Simulation summary

| compound | symmetry | system | theory | remark | result |
|---|---|---|---|---|---|
| Mo | Im-3m | free-standing 0.18 nm thick (111) film, 2 atomic layers, 300 K, current along [10-1] | DFT-r2SCAN | not checked against measurements; magnetic here, unlike the bulk, perhaps spuriously; gapped, so only thermal carriers conduct and the value is very unsure | conductance per unit width in the ballistic limit 0.000 G₀/nm; Sharvin conductance per unit area 0.000 ×10¹⁵ S/m²; Sharvin conductance per unit area relative to the bulk value 0.000; bulk-normalized conductivity (CRTA, same τ as bulk) 0.000 |
| TiAl | P4/mmm | free-standing 0.23 nm thick (111) film, indices of the four-atom cell, 1 atomic layer, 300 K, current along [11-2] | DFT-r2SCAN | not checked against measurements; magnetic here, unlike the bulk, perhaps spuriously | ballistic Landauer conductance per unit width at μ − E_F = -0.2 eV 2.66 G₀/nm; ballistic Landauer conductance per unit width at μ − E_F = -0.1 eV 2.17 G₀/nm; ballistic Landauer conductance per unit width at μ − E_F = +0.1 eV 1.66 G₀/nm; ballistic Landauer conductance per unit width at μ − E_F = +0.2 eV 1.93 G₀/nm |